First-principles data

1. K2VCl3F in Immm: GGA-PBEsol (remark: not the ground state) net spin moment 0.43 μB per atom
2. FeRhPd in P4/nmm: GGA-PBEsol net spin moment 1.02 μB per atom
3. Ti2NiAl3 in P63/mmc, (10-10) surface, 13.2 Å film: DFT-LDA net spin moment 0.00 μB per atom
4. vanadium(IV) oxybromide (VOBr2) in Immm, free-standing 2D crystal, 2 layers: HSE06+D3(BJ) net spin moment 0.25 μB per atom
5. Co3Ni in R-3m, (11-20) face, 7.3 Å film: GGA-PBEsol net spin moment 1.45 μB per atom
6. MnRu5Ga4 in P4/mmm: r²SCAN net spin moment 0.19 μB per atom
7. MgCrF6 in P312, (11-20) face, 7.2 Å film: r²SCAN net spin moment 0.25 μB per atom
8. FeRh4Si2 in R-3m: r²SCAN net spin moment 0.60 μB per atom
9. MoCo2 in P6_3/mmc, (10-10) face, 4.0 Å film: HSE net spin moment 1.11 μB per atom
10. FePt3Ni4 in Immm: mBEEF net spin moment 0.97 μB per atom
11. HfVAu4 in P4/mmm: HSE net spin moment 0.37 μB per atom
12. ruthenium monoboride (RuB), (11-20)-oriented slab, about 7 Å thick, with Co for the outermost Ru: GGA-PBEsol net spin moment 0.13 μB per atom
13. Co2Pd in P-62m, (10-10) surface, 7.8 Å film: HSE (remark: doubtful: the cells may be in different spin or electronic states, so their differences needn't come from the stated change) net spin moment 1.42 μB per atom
14. cobaltous oxide (CoO) in P6_3mc: HISS (remark: not the ground state) net spin moment 1.50 μB per atom
15. LaUW2B8 in Amm2: GGA-PBEsol net spin moment 0.04 μB per atom
16. U2Ni2In in P4/mbm, (100) face, 11.2 Å film: BEEF-vdW net spin moment 0.89 μB per atom
17. rubidium nickel tribromide (RbNiBr3) in P6_3/mmc, (11-20) face, 7.2 Å film: r2SCAN+rVV10 (remark: not the ground state) net spin moment 0.40 μB per atom
18. Sc5CoNi4 in P4/mmm, (110) face, 8.8 Å film: r²SCAN net spin moment 0.03 μB per atom
19. TiBr2I in Ama2: MS2 net spin moment 0.05 μB per atom
20. LaCr2P2 in I4/mmm, (101) face, 7.1 Å film: r²SCAN net spin moment 1.26 μB per atom
21. CrMnIrSi, (110)-oriented slab, about 8 Å thick, with Ti for the outermost Cr: r²SCAN (remark: doubtful) net spin moment 0.49 μB per atom
22. CrPd3Cu3, (0001)-oriented slab, about 11 Å thick (on the ordered crystal's own axes): HISS (remark: not the ground state) net spin moment 0.66 μB per atom
23. Co4Ni5 in I4/mmm: HSE net spin moment 1.29 μB per atom
24. FeN2 in Pnnm, (010) surface, 4.6 Å film: DFT-LDA net spin moment 0.36 μB per atom
25. MnNiGe in Pnma, (001) face, 14.0 Å film: GGA-PBEsol net spin moment 1.01 μB per atom
26. dittmarite-type KH2NiPO5: r²SCAN net spin moment 0.20 μB per atom
27. Mn2AuC in R-3m, (11-20) surface, 4.3 Å film: HSE net spin moment 1.76 μB per atom
28. MoO2, (111) film, about 8 Å thick, with S for the outermost O: WC net spin moment 0.18 μB per atom
29. 2H-vanadium(IV) sulfide, free-standing 2D crystal, 2 layers: DFT-LDA net spin moment 0.00 μB per atom
30. CoPt in P4/nmm, (110) surface, 7.6 Å film: HSE12s (remark: doubtful: the cells may be in different spin or electronic states, so their differences needn't come from the stated change) net spin moment 1.30 μB per atom
31. TiRu, (110) film, about 9 Å thick, with Fe for the outermost Ti: WC net spin moment 0.88 μB per atom
32. Cs2NpBr6 in Fm-3m, (111) face, 12.7 Å film: HSE net spin moment 0.33 μB per atom